Calculated properties

Rh(111) on HfO2(001) (tetragonal zirconia structure) by r2SCAN+rVV10 => equilibrium interface separation deq 1.96 angstrom
I41/amd Mg2NF(001) on I4/mmm Sr2TiO4(001) by r2SCAN+rVV10 with HSE06 band edges => barrier height for holes going from Mg2NF to Sr2TiO4 0.64 eV, barrier height for electrons going from Sr2TiO4 to Mg2NF 0.78 eV
hexagonal CdS(10-10) covered by cubic HoTe(100) by r2SCAN+rVV10 with HSE06 band edges (remark: this method failed a lab check: a barrier's change between two metals on one substrate; 4f levels left out) => electron Schottky barrier 0.26 eV, hole Schottky barrier 1.93 eV
Sr0.5Pb0.5ZrO3/PbHfO3 heterojunction, strained to Sr0.5Pb0.5ZrO3 (001) by a dielectric-dependent hybrid+SOC (remark: this method failed a lab check: barrier for electrons) => barrier height for electrons going from Sr0.5Pb0.5ZrO3 to PbHfO3 -0.958 eV
CdSTe (Te content 56.25%)/InAsSb (Sb content 75%) heterojunction, strained to In0.5Ga0.5Sb (110) by HSE06+SOC (remark: a layer has next to no gap) => barrier height for holes going from CdS0.4375Te0.5625 to InAs0.25Sb0.75 -0.975 eV, calculated band gap Eg of CdS0.4375Te0.5625 1.172 eV, calculated band gap Eg of InAs0.25Sb0.75 0.044 eV
Se_Si at the TiN(001)/Si(001) interface, 1.35·10¹⁴ at./cm² by r2SCAN (remark: a lone dopant may differ; an idealized interface; this method failed its lab check) => ΔE_seg (bulk Si → interface) -2.98 eV, n-SBH shift relative to the undoped interface 0.04 eV
F-43m GaAs(110) on I-42d CdSnP2(110) by r2SCAN+rVV10 => work of separation 1.66 J/m², minimum film–substrate interatomic distance 2.34 angstrom, interface dipole Δ -0.01 eV
In0.125Al0.8125Ga0.0625N/Al0.125Ga0.875N on GaN(0001) by HSE06+SOC => barrier height for electrons going from In0.125Al0.8125Ga0.0625N to Al0.125Ga0.875N -0.434 eV, calculated band gap Eg of In0.125Al0.8125Ga0.0625N 4.217 eV, calculated band gap Eg of Al0.125Ga0.875N 3.466 eV
hexagonal MoS2(0001)/hexagonal SrIn2P2(0001) interface by r2SCAN+rVV10 with HSE06 band edges => barrier height for holes going from MoS2 to SrIn2P2 -0.37 eV, barrier height for electrons going from SrIn2P2 to MoS2 0.08 eV
a-Ta2Ti2O9–GaSb interface by r2SCAN (remark: a learned potential made the glass; this method failed its lab check) => insulator density 5.246 g/cm3, ε_inf (insulator) 4.205
VPt/AlGaN2(000-1) by r2SCAN with HSE06 band edges (remark: this method failed its lab check) => electron Schottky barrier 2.17 eV, hole Schottky barrier 2.02 eV
HfRh/GaAs(001) by r2SCAN with HSE06 band edges (remark: this method failed its lab check) => electron Schottky barrier 0.45 eV, hole Schottky barrier 0.77 eV